{"compound": "Rh-Au-Bi compound RhAu₂Bi₄", "space_group": "C2/m", "system": "neutral V_Rh center, 28-atom supercell, elemental reference states", "method": "PET-OMat-S (machine-learned potential)", "formation energy [eV]": 0.37}
{"compound": "MgY3Cu8", "space_group": "Cm", "system": "neutral Cu vacancy (site 4 of 4), 36-atom cell, from the pure elements", "method": "hybrid DFT (HSE06)", "remark": "doubtful: it includes the strain energy of another functional's geometry", "formation energy [eV]": 1.13}
{"compound": "calcium iron iridium oxide Ca₂FeIrO₆", "space_group": "C2/m", "system": "neutral V_Fe center, 40-atom supercell, elemental reference states", "method": "hybrid DFT (HSE06)", "remark": "not the ground state; doubtful: it includes the strain energy of another functional's geometry", "formation energy [eV]": 5.16}
{"compound": "Pt₂S₃Se", "system": "neutral S_Se center in a sheet, 36-atom supercell, elemental reference states", "method": "DFT (LDA)", "remark": "doubtful: it includes the strain energy of another functional's geometry", "formation energy [eV]": -0.22}
{"compound": "Sc-Rh-Zn compound Sc₃RhZn₈", "space_group": "Cm", "system": "neutral V_Sc center (next to 1 Rh, 3 Sc and 12 Zn), 36-atom supercell, elemental reference states", "method": "r2SCAN+SOC", "remark": "doubtful: it includes the strain energy of another functional's geometry", "formation energy [eV]": 2.18}
{"compound": "HfZr₃S₄Se₄", "space_group": "P1", "system": "neutral V_Zr center (site 3 of 3), 24-atom supercell, elemental reference states", "method": "vdW-DF", "remark": "doubtful: it includes the strain energy of another functional's geometry", "formation energy [eV]": 6.78}
{"compound": "francium potassium silver fluoride Fr₂KAgF₆", "space_group": "Fm3̄m", "system": "neutral Liᵢ center, 30-atom supercell, elemental reference states", "method": "DFT-PBEsol", "formation energy [eV]": -3.58}
{"compound": "rubidium thallium sulfide RbTlS", "space_group": "C2/m", "system": "neutral V_Rb center, 36-atom supercell, elemental reference states", "method": "DFT-PBEsol", "remark": "doubtful: it relaxed to a cell whose proportions differ from the given one's by over 8%", "formation energy [eV]": 2.20}
{"compound": "Fe-Pd-Ni compound FePd₂Ni₅", "space_group": "Pbam", "system": "neutral Ni_Fe center, 32-atom supercell, elemental reference states", "method": "hybrid DFT (HSE06)", "remark": "doubtful: it includes the strain energy of another functional's geometry", "formation energy [eV]": 0.20}
{"compound": "cadmium mercury zinc telluride Cd₃Hg₄ZnTe₈", "space_group": "Pm", "system": "neutral Te_Hg center (site 2 of 4), 32-atom supercell, elemental reference states", "method": "DFT (LDA)", "remark": "doubtful: it includes the strain energy of another functional's geometry", "formation energy [eV]": 1.63}
{"compound": "Ga₈Te₄Se₃S", "space_group": "P1", "system": "neutral V_Te center (site 1 of 4), 32-atom supercell, elemental reference states", "method": "DFT (LDA)", "remark": "doubtful: it includes the strain energy of another functional's geometry", "formation energy [eV]": 2.59}
{"compound": "Pb₂SnSe₂Te", "space_group": "P3m1", "system": "neutral Se_Te center, 24-atom supercell, elemental reference states", "method": "DFT-PBEsol", "formation energy [eV]": -0.26}
{"compound": "La4IrPdTe2", "space_group": "P2/m", "system": "neutral Te vacancy (site 1 of 2), 32-atom cell, from the pure elements", "method": "DFT (r2SCAN)", "formation energy [eV]": 3.72}
{"compound": "Mg-Au compound Mg₂Au", "space_group": "Pnma", "system": "neutral Mgᵢ center, magnesium-rich, 24 atoms/cell", "method": "r2SCAN+D4", "remark": "doubtful: it includes the strain energy of another functional's geometry", "formation energy [eV]": 1.45}
{"compound": "scandium gallium aluminum nitride Sc₄GaAl₂N₇", "space_group": "Cm", "system": "neutral V_Sc center (site 1 of 4), 28-atom supercell, elemental reference states", "method": "DFT-PBEsol", "remark": "doubtful", "formation energy [eV]": 9.48}
{"compound": "yttrium cobalt germanide Y₂Co₃Ge", "space_group": "P6₃/mmc", "system": "neutral V_Y center, 36-atom supercell, elemental reference states", "method": "r2SCAN+rVV10", "remark": "doubtful: the cells may be in different spin or electronic states, so their differences needn't come from the stated change", "formation energy [eV]": -1.35}
{"compound": "Ti-Pd-Ni-Sn compound TiPdNiSn", "space_group": "F4̄3m", "system": "neutral V_Pd center, 32-atom supercell, elemental reference states", "method": "DFT (r2SCAN)", "formation energy [eV]": 0.73}
{"compound": "Ir-Ga-Al compound Ir₄Ga₃Al", "space_group": "P4/mmm", "system": "neutral Al_Ga center (site 2 of 2), 32-atom supercell, elemental reference states", "method": "DFT (r2SCAN)", "formation energy [eV]": -1.17}
{"compound": "magnesium zinc oxide MgZn₅O₆", "space_group": "P4̄m2", "system": "neutral Oᵢ center, 48-atom supercell, elemental reference states", "method": "DFT (r2SCAN)", "formation energy [eV]": 1.85}
{"compound": "V₂CS", "space_group": "R3̄m", "system": "neutral Vac_S center, 28-atom supercell, elemental reference states", "method": "DFT (r2SCAN)", "formation energy [eV]": 2.21}
{"compound": "scandium indium aluminum nitride Sc₃In₂Al₃N₈", "space_group": "P3m1", "system": "neutral V_N center (next to 3 Al and 1 In), 48-atom supercell, elemental reference states", "method": "DFT (r2SCAN)", "formation energy [eV]": 4.32}
{"compound": "NbMo₃Se₆Te₂", "space_group": "P3m1", "system": "neutral Mo_Se center (site 4 of 6), 36-atom supercell, elemental reference states", "method": "rVV10", "remark": "doubtful: the cells may differ in a second way, such as a distortion that only some of them made, so their differences needn't come from the stated change", "formation energy [eV]": 3.56}
{"compound": "MgWPd6", "space_group": "P4/mmm", "system": "neutral Mg-on-W antisite, 32-atom cell, from the pure elements", "method": "DFT-PBEsol", "formation energy [eV]": -1.78}
{"compound": "Sr2AgGa", "space_group": "P4/mmm", "system": "neutral Ag-on-Ga antisite, 32-atom cell, from the pure elements", "method": "SevenNet-l3i5 (machine-learned potential)", "formation energy [eV]": 0.24}